First-principles data

We ran ωB97M-V//ωB97X-D3(BJ) on gaseous NiO2 (name: nickel dioxide) (remark: a ground state's spin is unsure; spin-contaminated) and found that its ΔE_relax (cation, neutral geometry → cation geometry) is -0.30 eV. When gaseous WO2Cl2 (name: dichlorodioxotungsten) is calculated with ωB97M-V//ωB97X-D3(BJ), the ΔE_relax (cation, neutral geometry → cation geometry) is -0.29 eV and the E(anion, optimized) − E(anion, neutral geometry) is -0.64 eV. When gaseous RhS2 (name: rhodium disulfide) is calculated with ωB97M-V//ωB97X-D3(BJ) (remark: a ground state's spin is unsure; a species has a lower, rearranged form; spin-contaminated; lacks the spin-orbit correction), the energy change of the cation on relaxation from the neutral geometry (with rearrangement) is -2.22 eV and the E(anion, optimized) − E(anion, neutral geometry) is -0.26 eV. When gaseous MeC≡CMe (name: 2-butyne) is calculated with ωB97M-V//ωB97X-D3(BJ), the ΔE_relax (cation, neutral geometry → cation geometry) is -0.19 eV. We ran ωB97M-V//ωB97X-D3(BJ) on gaseous CoO2 (name: cobalt dioxide) (remark: a ground state's spin is unsure; spin-contaminated; lacks the spin-orbit correction) and found that its energy change of the cation on relaxation from the neutral geometry (with rearrangement) is -1.86 eV. We ran ωB97M-V//ωB97X-D3(BJ) on gaseous C6H5I (name: iodobenzene) and found that its ΔE_relax (cation, neutral geometry → cation geometry) is -0.12 eV. When gaseous MoF4 (name: molybdenum tetrafluoride) is calculated with ωB97M-V//ωB97X-D3(BJ), the ΔE_relax (cation, neutral geometry → cation geometry) is -0.60 eV and the E(anion, optimized) − E(anion, neutral geometry) is -1.93 eV. When gaseous SiEt3Cl (name: chlorotriethylsilane) is calculated with ωB97M-V//ωB97X-D3(BJ), the ΔE_relax (cation, neutral geometry → cation geometry) is -0.78 eV.